Formula, Case, Theory, Remark, Result
"aqueous conversion of [FeCl3(H2O)3] (distorted octahedral, sextet) to [FeCl3(H2O)] (tetrahedral, sextet)", H₂O(l) used to balance the equation, LC-ωPBE-D3(BJ)/SMD//B3LYP-D4 with no outer waters, not checked against measurements, standard Gibbs energy change at 25 °C -1.1 kJ/mol
pair of neutral Te and Re atoms in vacuum, "collision treated classically, repulsive wall only, lowest state found, as a function of relative translational energy", scalar-relativistic r²SCAN, not checked against measurements, momentum-transfer cross section (at 100 eV) 5.74 Å²; momentum-transfer cross section (at 300 eV) 3.74 Å²; momentum-transfer cross section (at 1000 eV) 2.14 Å²; momentum-transfer cross section (at 3000 eV) 1.20 Å²
MoOCl₄* → MoOCl₃* + Cl* on Mo(110) precovered with 7.1 CH₃/nm², supercell area of 1.12 nm², RPBE//rev-vdW-DF2, "the layer rearranges into a higher form than its reference, and a lower one may exist; the barrier may be too high, as the path starts above the reactants' lowest state", activation barrier from the adsorbed reactant 0.93 eV
the reaction Al(CH3)I2* → AlI2* + CH3* on Cu(111), -, optB88-vdW//rev-vdW-DF2, the same calculation in rev-vdW-DF2 missed its lab check, activation barrier from the adsorbed reactant 1.26 eV; energy of the transition state relative to the gas-phase reactant -0.94 eV
amorphous InGaZnO₄, "O atom (bonded to 1 Ga and 2 Zn at 1.86 to 2.06 Å), quenched, defect-free, sample ID 4", LAK on r²SCAN geometries, such values missed their lab check; a learned potential made the glass, quadrupole coupling C_Q of ¹⁷O 3.08 MHz
low-density amorphous SiO₂, "one triplet O2 molecule, at the bottleneck of one simulation cell, centered 3.19 Å from the nearest atom of the unperturbed glass, shortest guest–host contact O···O 3.19 Å", PBE0-D3(BJ) on r²SCAN+rVV10 geometries, "not checked against measurements; the glass is a bond-switching model; the search can miss sites where the gas takes an electron or reacts; what the saddle joins is unconfirmed; the top is approximate, as no saddle converged", "barrier to permeation (highest point of the easiest path through the glass, relative to the free gas) -0.15 eV; barrier to diffusion (highest point of the easiest path through the glass, relative to the lowest site) 0.07 eV"
an isolated pair of neutral P and I atoms, "lowest electronic state found, head-on collision, by centre-of-mass energy", scalar-relativistic PBE0, not checked against measurements, distance of closest approach (at 1 eV) 1.870 Å; distance of closest approach (at 3 eV) 1.790 Å; distance of closest approach (at 10 eV) 1.623 Å; distance of closest approach (at 30 eV) 1.401 Å; distance of closest approach (at 100 eV) 1.097 Å; distance of closest approach (at 300 eV) 0.820 Å
amorphous In-Ga-Zn-O (In:Ga:Zn = 5:1:3), "H atom (neighbours Ga at 1.74 Å (which has 4 O), In at 2.25 Å (5 O), In at 2.36 Å (5 O); nearest O at 2.56 and 2.66 Å) at an O vacancy holding one H (charge +1; as H on metal; the missing O was bonded to 3 In and 1 Ga; nearest metals Ga at 1.8 Å, In at 2.2 Å, In at 2.3 Å, In at 2.3 Å and In at 3.4 Å)", HSE06 on r²SCAN geometries, "such values missed their lab check, which had only other elements; a learned potential made the glass", quadrupole coupling C_Q of ²H 0.046 MHz; field-gradient asymmetry η 0.16